At the DFT (r2SCAN) level, Cu substituting for Si at the Σ5 (210)[001] symmetric tilt grain boundary in diamond-cubic Si (charge number 0, interfacial solute concentration of one atom per 0.99 nm^2) (remark: not checked against measurements) shows an impurity segregation energy from substitutional solution in bulk silicon, energetically most favourable site (negative if bound) of -0.78 eV.